formula & case & method & result \\
\hline
[FeCl$_{3}$(OH)]2- (solvent: water) & tetrahedral, quintet & ωB97M-V/SMD//B3LYP-D4 with no outer waters & E(HOMO) -7.657 eV; orbital energy of the possibly diffuse LUMO 0.835 eV; continuum solvation free energy ΔG$_{solv}$ -750.0 kJ mol⁻¹; molecular dipole moment referenced to the center of mass 1.11 D \\
[Pd(NH$_{3}$)$_{3}$(H$_{2}$O)]2+ cation in aqueous media & square-planar geometry, singlet state & ωB97M-V/SMD//B3LYP-D4 with no outer waters & E(HOMO) -10.336 eV; orbital energy of the possibly diffuse LUMO 0.043 eV; continuum solvation free energy ΔG$_{solv}$ -883.3 kJ mol⁻¹; molecular dipole moment referenced to the center of mass 2.62 D \\
aqueous [Zn(C2H3O2)(OH)(H2O)3] & trigonal bipyramidal, singlet, ligand bound by 1 carboxyl O; ligand, in any protonation state: acetate & ωB97M-V/SMD//B3LYP-D4 with no outer waters & E(HOMO) -10.162 eV; orbital energy of the possibly diffuse LUMO 0.540 eV; continuum solvation free energy ΔG$_{solv}$ -144.6 kJ mol⁻¹; molecular dipole moment 2.78 D \\
water-solvated [WO$_{2}$F$_{2}$(H$_{2}$O)$_{2}$] complex & distorted coordination octahedron, total spin 0 & ωB97M-V/SMD//B3LYP-D4 with no outer waters & E(HOMO) -11.075 eV; orbital energy of the possibly diffuse LUMO 0.600 eV; continuum solvation free energy ΔG$_{solv}$ -151.1 kJ mol⁻¹; molecular dipole moment 12.80 D \\
water-solvated [TiO(C$_{2}$H$_{3}$O$_{2}$)$_{2}$(H$_{2}$O)$_{2}$] complex & distorted pentagonal bipyramidal, singlet, ligand bound by 4 carboxyl O; ligand, in any protonation state: acetate & ωB97M-V/SMD//B3LYP-D4 with no outer waters & E(HOMO) -10.967 eV; orbital energy of the possibly diffuse LUMO 0.659 eV; continuum solvation free energy ΔG$_{solv}$ -149.1 kJ mol⁻¹; molecular dipole moment 12.57 D \\
aqueous [InCl3(H2O)3] & distorted octahedral, singlet & ωB97M-V/SMD//B3LYP-D4 with no outer waters & E(HOMO) -10.292 eV; orbital energy of the possibly diffuse LUMO 0.079 eV; continuum solvation free energy ΔG$_{solv}$ -155.1 kJ mol⁻¹; molecular dipole moment 14.76 D \\
aqueous [Co(NH3)6]³⁺ & octahedral, singlet & ωB97M-V/SMD//B3LYP-D4 with no outer waters & E(HOMO) -12.407 eV; orbital energy of the possibly diffuse LUMO 0.176 eV; continuum solvation free energy ΔG$_{solv}$ -1845.1 kJ mol⁻¹; molecular dipole moment referenced to the center of mass 0.03 D \\
aqueous species Ni(NH$_{3}$)$_{2}$(OH)(H$_{2}$O)$_{3}$⁺ & S = 1 state in an octahedral environment & ωB97M-V/SMD//B3LYP-D4 with no outer waters & E(HOMO) -9.276 eV; orbital energy of the possibly diffuse LUMO 0.593 eV; continuum solvation free energy ΔG$_{solv}$ -317.6 kJ mol⁻¹; molecular dipole moment referenced to the center of mass 8.29 D \\